First-principles data

formula  symmetry  case  theory  remark  result  observed
Pr2O2S  P-3m1, no. 164  holes  HSE06  -  Seebeck coefficient α for a doping density of 1e+18/cm³ at 900 K 739 uV/K; Seebeck coefficient α for a doping density of 1e+19/cm³ at 900 K 541 uV/K; Seebeck coefficient α for a doping density of 1e+20/cm³ at 900 K 344 uV/K; Seebeck coefficient α for a doping density of 1e+21/cm³ at 900 K 154 uV/K  -
Cr3Sn2Se8  C2/m, no. 12  300 K  r2SCAN  metallic, and in good metals electrons carry most of the heat; the lattice part leaves out scattering by electrons, so may be too high  κ_lat (a axis) 2.3 W/mK; phonon thermal conductivity along b 2.8 W/mK; lattice part of the thermal conductivity along c 1.6 W/mK  -
WP2  Cmc21  -  r2SCAN  -  energy below which phonons contribute half of the electrical resistivity at 77 K 19 meV  -
Ba4Sn3O10  Cmce  -  HSE06  -  electronic contribution to the dielectric constant 3.62; refractive index 1.90; Δn 0.056; sub-gap reflectivity R 0.097; high-frequency polarizability α_∞ 30.9 Å³ per formula unit  -
PdGeSe3  C2/m, no. 12  600 K  r²SCAN+rVV10  -  κ_L along a in a single 100 nm grain 0.41 W/mK; lattice thermal conductivity along the b axis within a single 100 nm grain 7.0 W/mK; intragranular κ_lat along the c axis (grain size 100 nm) 0.43 W/mK  -
ScInSnF6  P3m1, no. 156  -  HSE06  -  electronic contribution to the dielectric constant 2.98; refractive index 1.73; Δn 0.078; sub-gap reflectivity R 0.071; high-frequency polarizability α_∞ 14.1 Å³ per formula unit  -
ZrSe2  P63mc, no. 186  -  r²SCAN+rVV10  -  E_hull 6 meV per atom; crystal binding energy relative to isolated atoms 5.36 eV atom⁻¹; crystallographic density D_x 5.30 g/cm³  ZrSe2 (P-3m1): cohesive energy 5.09 eV per atom (heats of formation), density 5.47 g/cm³
YAl2N3  Cmc21, no. 36  holes  HSE06+SOC  -  Seebeck coefficient α for a doping density of 1e+18/cm³ at room temperature 536 uV/K; Seebeck coefficient α for a doping density of 1e+19/cm³ at room temperature 340 uV/K; Seebeck coefficient α for a doping density of 1e+20/cm³ at room temperature 167 uV/K; Seebeck coefficient α for a doping density of 1e+21/cm³ at room temperature 78 uV/K  -
La2HfO5  Pnma, no. 62  -  HSE06  -  electronic contribution to the dielectric constant 3.91; refractive index 1.98; Δn 0.017; sub-gap reflectivity R 0.108; high-frequency polarizability α_∞ 14.6 Å³ per formula unit  -
K2TiO3  Cmcm  at 300 K  r2SCAN  -  phonon thermal conductivity 2.5 W/mK; lattice thermal conductivity κ_l in the absence of isotopic disorder 2.5 W/mK; lattice thermal conductivity including grain-boundary scattering (100 nm grains) 2.3 W/mK; lattice thermal diffusivity α_L 1.2 mm²/s; constant-volume heat capacity 2.13 MJ/(m³ K); heat-capacity-weighted anharmonic linewidth (% of frequency) 6.9  -
Ba2PbUO6  Fm-3m  holes  r²SCAN+SOC  The undoped crystal's own electrons and holes change the coefficient by 10 μV/K or more up to 10¹⁸ per cm³ at 900 K, and the second set's often at heavier doping and lower temperature too. Those values hang on the gap, and on giving electrons and holes the same relaxation time. r2SCAN usually makes a gap too narrow. HSE06 gives these bands a gap of 2.46 eV  Seebeck coefficient α for a doping density of 1e+18/cm³ at room temperature 712 uV/K; Seebeck coefficient α for a doping density of 1e+19/cm³ at room temperature 514 uV/K; Seebeck coefficient α for a doping density of 1e+20/cm³ at room temperature 319 uV/K; Seebeck coefficient α for a doping density of 1e+21/cm³ at room temperature 141 uV/K  -
Ta3SBr7  Cm, no. 8  300 K  r²SCAN+rVV10  -  median speed of the phonons responsible for heat conduction along the easiest heat-flow direction 1.9 km s⁻¹; τ_median of heat carriers along the axis of largest κ 23 ps  -
RuMo2Se4  P-1, no. 2  -  r²SCAN+SOC  The undoped crystal's own electrons and holes change the coefficient by 10 μV/K or more up to 10¹⁸ per cm³ at 600 K and up to 10¹⁹ at 900 K, and the second set's often at heavier doping and lower temperature too. Those values, of which some even have their sign reversed, hang on the gap, and on giving electrons and holes the same relaxation time. r2SCAN usually makes a gap too narrow. HSE06 gives these bands a gap of 0.85 eV  intrinsic conductivity normalised by the relaxation time τ at room temperature 5.8e-05 ×10¹⁸ per Ω m s; intrinsic conductivity normalised by the relaxation time τ at 600 K 0.028 ×10¹⁸ per Ω m s; intrinsic conductivity normalised by the relaxation time τ at 900 K 0.29 ×10¹⁸ per Ω m s  -
ZrNiP2  P4/nmm, no. 129  -  r2SCAN  -  average phonon frequency of the Zr atoms 166 cm⁻¹; average phonon frequency of the Ni atoms 195 cm⁻¹; average phonon frequency of the P atoms 282 cm⁻¹  -
Ge8Se7S  P-1  at 600 K  r²SCAN+rVV10  -  median heat-carrier speed in the least thermally conductive direction 1.2 km s⁻¹; median heat-carrier lifetime in the least thermally conductive direction 16 ps  -
BaCo2(PO4)2  P-3, no. 147  -  r²SCAN+U  has imaginary modes; without LO-TO splitting  highest-frequency Γ mode without LO–TO splitting 1197 cm⁻¹  -
La3ScO6  Cmc21, no. 36  -  r2SCAN  -  average second-order on-site IFC of La atoms 196 N/m; average second-order on-site IFC of Sc atoms 346 N/m; average second-order on-site IFC of O atoms 135 N/m  -
Lu(SeO3)Cl  Pnma, no. 62  600 K  r2SCAN  -  median speed of the phonons responsible for heat conduction along the easiest heat-flow direction 2.1 km s⁻¹; τ_median of heat carriers along the axis of largest κ 2.8 ps  -
CaSb2F8  C2/m, no. 12  -  r²SCAN+rVV10  -  Sb–F nearest-neighbor distance 1.97 Å; Ca–F nearest-neighbor distance 2.24 Å  -
Na3Sn2ClF6  R-3c, no. 167  holes  HSE06+SOC  -  Seebeck coefficient α for a doping density of 1e+18/cm³ at 600 K 742 uV/K; Seebeck coefficient α for a doping density of 1e+19/cm³ at 600 K 544 uV/K; Seebeck coefficient α for a doping density of 1e+20/cm³ at 600 K 345 uV/K; Seebeck coefficient α for a doping density of 1e+21/cm³ at 600 K 148 uV/K  -
Al2VO5  Cmcm, no. 63  -  r²SCAN+U  -  phonon free energy at 50 K 84 meV per atom; phonon free energy at 100 K 84 meV per atom; phonon free energy at 200 K 78 meV per atom; phonon free energy at 298 K 67 meV per atom; phonon free energy at 600 K 1 meV per atom; phonon free energy at 1000 K -140 meV per atom  -
Sn(PF6)F  P1, no. 1  -  r²SCAN+rVV10 and r²SCAN  signs depend on the cell's orientation  d31 coefficient 0.2 pC/N; d32 coefficient -0.8 pC/N; d33 coefficient 2.0 pC/N; d34 coefficient -3.6 pC/N; d35 coefficient 15.9 pC/N; d36 coefficient -1.7 pC/N  -
n = 3 Ruddlesden-Popper Ca4Ti3O10  -  holes  r²SCAN+SOC  The holes are so heavy that they may hop rather than move in bands, which the calculation assumes  Seebeck coefficient α for a doping density of 1e+18/cm³ at room temperature 786 uV/K; Seebeck coefficient α for a doping density of 1e+19/cm³ at room temperature 588 uV/K; Seebeck coefficient α for a doping density of 1e+20/cm³ at room temperature 389 uV/K; Seebeck coefficient α for a doping density of 1e+21/cm³ at room temperature 189 uV/K  -
InGa3N4  Cm, no. 8  -  r2SCAN  -  valence band edge slope dE_v/dT at room temperature with fixed lattice parameters 0.15 meV/K; ZPR_v at fixed lattice constants 93 meV; VBM renormalization at room temperature without thermal expansion 118 meV  -
K2PbP4O12  I-4, no. 82  electrons  r²SCAN+SOC  -  Seebeck coefficient α for a doping density of 1e+18/cm³ at 600 K -684 uV/K; Seebeck coefficient α for a doping density of 1e+19/cm³ at 600 K -486 uV/K; Seebeck coefficient α for a doping density of 1e+20/cm³ at 600 K -289 uV/K; Seebeck coefficient α for a doping density of 1e+21/cm³ at 600 K -104 uV/K  -
GaO  Imm2  -  r2SCAN  -  average second-order on-site IFC of Ga atoms 276 N/m; average second-order on-site IFC of O atoms 234 N/m  -
BaPdSi  P213, no. 198  electrons  r²SCAN+SOC  The undoped crystal's own electrons and holes change the coefficient by 10 μV/K or more up to 10²¹ per cm³ at 300 K, up to 10²¹ at 600 K and up to 10²¹ at 900 K, and the second set's often at heavier doping and lower temperature too. Those values, of which some even have their sign reversed, hang on the overlap, and on giving electrons and holes the same relaxation time. HSE06 gives these bands no gap  Seebeck coefficient α for a doping density of 1e+18/cm³ at 900 K 24 uV/K; Seebeck coefficient α for a doping density of 1e+19/cm³ at 900 K 24 uV/K; Seebeck coefficient α for a doping density of 1e+20/cm³ at 900 K 24 uV/K; Seebeck coefficient α for a doping density of 1e+21/cm³ at 900 K 17 uV/K  -
MgBe2N2  P-3m1, no. 164  600 K  r2SCAN  -  median free path of the heat carriers 9.0 nm; median velocity of the phonons responsible for heat conduction 6.3 km s⁻¹; median relaxation time τ of the heat carriers 1.5 ps  -
Pt3Ga7  Im-3m, no. 229  electrons  HSE06+SOC  -  Seebeck coefficient α for a doping density of 1e+18/cm³ at room temperature -1 uV/K; Seebeck coefficient α for a doping density of 1e+19/cm³ at room temperature -1 uV/K; Seebeck coefficient α for a doping density of 1e+20/cm³ at room temperature -1 uV/K; Seebeck coefficient α for a doping density of 1e+21/cm³ at room temperature 2 uV/K  -
MgGeO3  Pbca, no. 61  -  r2SCAN  -  Mg a-axis RMS displacement at 298 K 0.071 Å; RMS atomic displacement (Mg, b axis, 298 K) 0.079 Å; √⟨u_c²⟩ of Mg at 298 K 0.076 Å; Ge a-axis RMS displacement at 298 K 0.063 Å; RMS atomic displacement (Ge, b axis, 298 K) 0.060 Å; √⟨u_c²⟩ of Ge at 298 K 0.066 Å  -
RbSr2Nb3O10  P4/mmm  electrons  HSE06+SOC  -  Seebeck coefficient α for a doping density of 1e+18/cm³ at room temperature -431 uV/K; Seebeck coefficient α for a doping density of 1e+19/cm³ at room temperature -233 uV/K; Seebeck coefficient α for a doping density of 1e+20/cm³ at room temperature -57 uV/K  -
K2PrI5  Pnma  -  r²SCAN+rVV10 and r²SCAN  -  vibrational frequency with the highest IR intensity 114 cm⁻¹; integrated intensity of the strongest infrared absorption band 134 km/mol; summed IR intensity ΣI_IR 725 km/mol; ω_LO,max 156 cm⁻¹  -